DFT results

When AgCuCdSnSe4 (I-4) is calculated with DFT (r2SCAN), the formation energy ΔEcp relative to the most competing phases is -2 meV/atom and the cohesion energy is 3.09 eV atom⁻¹.

We ran r2SCAN+rVV10 on BaCuSn3 (I4mm) and found that its formation energy ΔEcp relative to the most competing phases is -17 meV/atom and its N(EF) is 0.24 per eV per atom.

We ran DFT (r2SCAN) on Ca2Pd2Bi (Immm) (remark: with spin-orbit coupling) and found that its formation energy ΔEcp relative to the most competing phases is 54 meV/atom.

We ran r2SCAN+rVV10 on NaAuGa3 (I4mm) (remark: with spin-orbit coupling) and found that its formation energy ΔEcp relative to the most competing phases is 33 meV/atom.

When Mg5Pd6Bi (Cmmm) is calculated with DFT (r2SCAN) (remark: with spin-orbit coupling), the formation energy ΔEcp relative to the most competing phases is 35 meV/atom.

When InZr2Te4 (P-3m1) is calculated with r2SCAN+rVV10 (remark: with spin-orbit coupling), the formation energy ΔEcp relative to the most competing phases is 43 meV/atom.

When Ti3Ag2 (I4/mmm) is calculated with DFT (r2SCAN), the formation energy ΔEcp relative to the most competing phases is 40 meV/atom, the cohesion energy is 3.97 eV atom⁻¹ and the N(EF) is 0.83 per eV per atom.

When BiIn8Ga16Al7O48 (C2) is calculated with r2SCANh (remark: with spin-orbit coupling), the formation energy ΔEcp relative to the most competing phases is 61 meV/atom.

We ran r2SCAN+U on Sr16BiCo7Nb8O48 (P-1) (remark: with spin-orbit coupling) and found that its formation energy ΔEcp relative to the most competing phases is 21 meV/atom.

When Na3AuO (Pm-3m) is calculated with DFT (r2SCAN) (remark: with spin-orbit coupling), the formation energy ΔEcp relative to the most competing phases is 62 meV/atom.

We ran hybrid DFT (HSE06) on Bi2CdTiO6 (R3) (remark: with spin-orbit coupling) and found that its formation energy ΔEcp relative to the most competing phases is 45 meV/atom.

We ran HSEsol on Sr16Zn7PbP16 (P1) (remark: with spin-orbit coupling) and found that its formation energy ΔEcp relative to the most competing phases is 36 meV/atom.

When AuVP2Se6 (P1) is calculated with r2SCAN+rVV10 (remark: with spin-orbit coupling), the formation energy ΔEcp relative to the most competing phases is 34 meV/atom.

We ran hybrid DFT (HSE06) on BiAlO3 (Pcca) (remark: with spin-orbit coupling) and found that its formation energy ΔEcp relative to the most competing phases is 56 meV/atom.

We ran r2SCAN+rVV10 on AgCuZnSnTe4 (I-4) and found that its formation energy ΔEcp relative to the most competing phases is 22 meV/atom.

When ReTeSe (P-1) is calculated with DFT (r2SCAN) (remark: with spin-orbit coupling), the formation energy ΔEcp relative to the most competing phases is 56 meV/atom.